compound, symmetry, case, method, remark, average carrier speed at the Fermi level [×10⁵ m/s]
YPd2Ga, "Pnma, no. 62", "r2SCAN structure, axes c < b < a", r2SCAN, -, 4.29
LaRh3, "P63/mmc, no. 194", r2SCAN structure, LAK, -, 3.71
CaCuBi, "P63/mmc, no. 194", r2SCAN structure, r2SCAN, "without dispersion, so weakly bound layers or chains may lie too far apart; its Fermi surface is small, so slight doping could change this greatly; it has a gap, or nearly one, in some functional, so may be no metal", 4.17
HfBi2, Pnnm, "r2SCAN structure, axes c < a < b", r2SCAN, "without dispersion, so weakly bound layers or chains may lie too far apart", 3.98
ScRhSi, Pnma, "r2SCAN structure, axes b < a < c", r2SCAN, -, 3.69
CaPtCd, Pnma, "r2SCAN structure, axes b < a < c", r2SCAN, -, 7.22
C15 TaBe2, -, r2SCAN structure, HSE06, -, 5.23
NbO, Pm-3m, r2SCAN structure, LAK, -, 6.61